{"formula": "appearance of S⁺ from gaseous ReS₃ under electron impact (co-products: ReS₂ + 2 e⁻)", "xc": "PBE0-D3(BJ)//ωB97X-D3(BJ)", "remark": "not checked against measurements", "0 K thermochemical limit for the reaction [eV]": 15.30}
{"formula": "β-Si3N4", "sg": "P63/m", "case": "interstitial Ta, charge +3, spin 1, about S6 symmetry, nucleus: Si with 4 N at 1.71 to 1.80 Å, 3.48 Å from the atom with the most spin, mean of 6 alike", "xc": "r2SCAN on HSE06 geometries", "remark": "the isotropic part lacks core polarization", "²⁹Si a_iso [MHz]": -8.56, "b(²⁹Si) (A∥ = a + 2b) [MHz]": -0.62}